First-principles data

Calculations on the band of the Si-O stretch of OH bonded to Si (mixed with the motion of the slab's own bonds; the higher in wavenumber of 2 such; 2 modes per cell) at the reacting site after the step O-Hf(C5H5)(OH)2* + H2O → O-Hf(OH)3* + CpH (earlier: HfCp(NMe2)3 binds at O-H and loses NMe2 as HNMe2, then H2O replaces the grafted group's NMe2 with OH, releasing HNMe2 (twice)) on α-cristobalite SiO2(101) surface with 4.9 single silanol groups per nm² (1.6 nm² cell) with rev-vdW-DF2 (remark: not checked against measurements; the product may have lower forms) yield an IIR per cell (E ⊥ surface) of 81 km/mol.